{"compound": "trigonal Hf6N6Pb2Sc", "space_group": "P-3m1", "method": "DFT-r2SCAN", "volume [Å³/atom]": 15}